[PET-OMat-S (machine-learned potential)] Mn₇AsP₃ (#187): θD^el = 474.4 K
[r2SCAN+SOC] TiRh₂Al₈ (#71), V_Al[0] (next to 8 Al, 2 Rh and 2 Ti), relative to the pure elements, supercell of 33 atoms (remark: doubtful: it includes the strain energy of another functional's geometry): formation energy E_f = 1.81 eV
[HSE06] MgAu₇Al₂(110) surface (#139), 4.3 Å thick: computed band-gap energy = 0.00 eV
[mBEEF] Mg₂Ag₂In(100) surface (#127), 3.8 Å thick (remark: doubtful): density of states within about 0.2 eV of the Fermi energy = 0.461 states/eV per atom
[optB88-vdW] Pt₂S₃Se (#8), nanosheet, 2 layers thick (remark: doubtful): E_vac − E_CBM = 5.19 eV
[AM05] Bi₃Sb₃Te₈ (#12) (remark: doubtful: it includes the strain energy of another functional's geometry): ΔH_mix relative to Bi₃Te₄ (Cmmm) and Sb₃Te₄ (Cmmm) = -3.948 meV/atom
[r2SCAN] TiRu4Ge3 (I4/mmm), Sc substituting for Ti, 1 in 4: substitutional energy = 0.00 eV
[PBEsol+DMFT] Cs2LaRuO6 (I4/mmm): largest local d moment surviving at long times in the paramagnet = 0.518 Bohr magnetons, largest unscreened (instantaneous) d-shell local moment = 1.763 Bohr magnetons, quasiparticle mass enhancement = 1.278